{"formula": "Ag₄Cd₂SSe₇Si₂", "sg": "Pm", "xc": "PBEsol", "volume per atom [Å³/atom]": 24.4}
{"formula": "BaTe₄Tl₂", "sg": "Cccm", "xc": "r2SCAN", "unit cell dimension a [Å]": 7.331, "lattice parameter b [Å]": 12.21, "c-axis lattice parameter [Å]": 12.42, "ρ_calc [g/cc]": 6.314, "⟨dNN⟩ [Å]": 2.977}
{"formula": "ZnHg4SSeTe3", "sg": "Cm", "xc": "r2SCAN", "average Zn-site bond length (4 nearest neighbors) [Å]": 2.525}
{"formula": "C₃Lu₂N₆", "sg": "R32", "case": "ε_biax = +1.5% in the (101̄0) plane", "xc": "r2SCAN", "strain energy per atom [meV/atom]": 3.824, "average in-plane normal stress (+ tensile, − compressive) [GPa]": 2.743}
{"formula": "BaSrAg2P2", "sg": "P-3m1", "xc": "vdW-DF2", "ΔHf [eV/atom]": -0.82}
{"formula": "Mo₂Nb", "sg": "Cmcm", "case": "at 6 gigapascals", "xc": "HISS+SOC", "calculated bandgap [eV]": 0.00}
{"formula": "GeMgS₄Zn", "sg": "I4̄", "xc": "WC", "calculated bandgap [eV]": 2.23}
{"formula": "SSe₃Sr₄", "sg": "P4/mmm", "xc": "r2SCAN", "ΔHf [eV/atom]": -2.40}